DFT results

formula, symmetry, case, functional, result
orthorhombic V₁₅W, "Cmmm, no. 65", "neutral missing vanadium atom (site 4 of 7), 32-atom cell", DFT (PBEsol), density of states within about 0.4 eV of the Fermi level 1.500 states/eV per atom
Se2S, C2, -, rVV10, calculated widest gap near the Fermi level 0.974 eV; calculated gap between filled and empty levels 0.974 eV